DFT results

crystal & space group & case & observed & method & remark & result \\
\hline
35 nm As-doped Si layer (1×10²¹ cm⁻³) on a substrate doped with In (1×10¹⁸ cm⁻³) after annealing at 1250 °C for 0.02 s & - & - & - & VASP (LDA) & - & dopant drive-in distance 5.23 nm; sheet resistance (R_sh) 160 Ω/sq; profile abruptness at X_j 0.628 nm/decade; surface active concentration C_act 22.7 10¹⁹ cm⁻³ \\
Cs2TeI6 & Fm-3m & - & density 4.7 g/cm³ (cubic) & r2SCAN+rVV10 & - & calculated density 4.81 g/cc; ΔE vs. competing phases -81 meV per atom; cohesive energy E_c 2.37 eV per atom \\
Ca2MgS3 & P2/m, No. 10 & - & - & r2SCAN & - & enthalpy of formation -2.1 eV per atom \\
BaLa3Ga5Si & Amm2, No. 38 & - & - & r2SCAN & - & volume per atom 27 A^3/atom \\
Pt2RhGa & P4/nmm & - & - & PBE & - & magnetic moment 0.0 μB/atom \\
Ca2MgH6 & Fm-3m, No. 225 & - & - & r2SCAN & - & enthalpy of formation -0.4 eV per atom \\
BaPd(BO3)2 & R-3, No. 148 & - & - & HSE06 & - & computed minimum vertical gap between the valence and conduction bands 3.49 eV \\
AgAlGeSe4(110) surface & I-4, No. 82 & - & - & r2SCAN+rVV10 & - & γ_surf 0.6 J m⁻² \\
CaGaSiH & P3m1, No. 156 & - & - & HSE06 & - & computed minimum vertical gap between the valence and conduction bands 1.83 eV \\
TlAlF6(01-12) surface & R-3, No. 148 & - & - & band alignment in G0W0 (on r2SCAN's bands) & - & quasiparticle ionisation energy (IE) from G_0W_0 13.05 eV; EA (G0W0, most stable surface) 6.17 eV \\
ordered AlTe0.5Se0.5 & P3m1, No. 156 & - & - & rev-vdW-DF2 & - & enthalpy of formation -0.5 eV per atom \\
NaVO2(OH)2 & Fdd2, No. 43 & gap: HSE06, wavelength: 589, thickness: 500 & - & an independent-particle absorption spectrum (r2SCAN, shifted to HSE06's gap) & - & computed absorption onset relative to the band gap 0.07 eV; refractive index at 589 nm 1.82; birefringence (λ = 589 nm) 0.137 \\
TaOI2 & C2/m & (100) surface & - & r2SCAN+rVV10 & - & χ (semilocal DFT) 4.02 eV; ionisation potential from a semi-local functional 5.12 eV \\
Ba3Al2Si2(001) surface & Immm, No. 71 & - & - & r2SCAN+rVV10 & - & electron work function 1.8 eV \\
TiN/HfO2 (2.1 nm)/SiO2 (0.5 nm) stack with 1 Y in the cap plane, 1 N in the O plane and 4 Hf in the contact plane & - & - & - & PBE & - & work of separation 5.53 J m⁻² \\
TiCu2P2 & P-3m1, No. 164 & - & - & r2SCAN & - & calculated density 5.53 g/cc; ΔE vs. competing phases -4 meV per atom; cohesive energy E_c 4.46 eV per atom; electronic DOS g(E_F) 0.18 per eV per atom \\
MgCdCl4 & P2/m & ion: Mn2+, site: Mg & - & r2SCAN+U, scaled to measurement & - & Mn²⁺ luminescence energy from r2SCAN+U 1.88 eV \\
AlN: AlN with 1 Sc and 2 H added, and 1 Al removed, in charge state +2, structure cb8990 & - & - & - & our DFT code (PBEsol) & - & energy relative to the initial configuration -0.61 eV \\
GaP with 1×10¹⁷ cm⁻³ Cd at +0.5% strain & - & - & - & effective-mass theory with HSE06 parameters and dopant level, in ionisation statistics & - & carrier freeze-out temperature 202 K \\
aluminum antimonate (AlSbO4) & I41md, No. 109 & - & - & r2SCAN+rVV10 & - & bulk modulus K 227 GPa \\
CuAlGe(0001) surface & R-3m, No. 166 & - & - & r2SCAN & - & γ_surf 0.6 J m⁻² \\
YZr2Po3Te3(0001) surface & P-31m, No. 162 & - & - & r2SCAN+rVV10 & - & γ_surf 0.2 J m⁻² \\
magnesium hydroxybromide (Mg(OH)Br) & Pnma, No. 62 & - & - & r2SCAN+rVV10 & - & magnetic moment 0.0 μB/atom \\
RhGa3(110) surface & Cmcm, No. 63 & - & - & RPBE & - & E_ad of H using RPBE 0.01 eV; E_ad of O using RPBE 0.39 eV; RPBE adsorption energy of H relative to that of O -0.38 eV \\
Sr2Pt2Zn & Immm & (001) surface & - & PBE & - & electron work function 2.2 eV \\
singly negative NV centre in zinc-blende SiC with a lattice strain of (+0.8, +0.8, 0)% and a nuclear spin bath of 1.1% ¹³C and 4.7% ²⁹Si & - & - & - & VASP (HSE06) and PyCCE & - & number of nuclear spins usable as memories per center 0.570; T_2* 2.10 µs; T_2,echo 1.42 ms \\
LaRu(110) surface & Pm-3m, No. 221 & - & - & PBE & - & γ_surf 0.8 J m⁻² \\
SnSe:Na ([Na] = 10^18.25 cm⁻³, growth temperature 320 °C, anion share 1) & - & - & - & our DFT code (r2SCAN) & - & log10 of the free hole concentration p in cm⁻³ 19.45; acceptor binding energy 0.00104 eV; μ − μ_sat -0.295 eV \\
DyNi12B6 & R-3m & - & - & r2SCAN & 4f moments left out & magnetic moment 0.0 μB/atom \\
In4As3Sb under −1.5% strain & - & - & - & PBEsol & - & ΔE_f relative to the binaries 17.6 meV per atom \\
Ba2ZnO2Cl2 & I4/mmm, No. 139 & - & - & HSE06 & - & computed minimum vertical gap between the valence and conduction bands 4.55 eV \\
Na2ZrI6 & R-3, No. 148 & tellurium atom occupying an iodine lattice site & - & r2SCAN+rVV10, against HSE06's band edges & - & ionisation energy of the defect's deepest level with respect to the closer band edge 1.26 eV; donor ionization energy 1.85 eV; acceptor level position above E_v 1.26 eV \\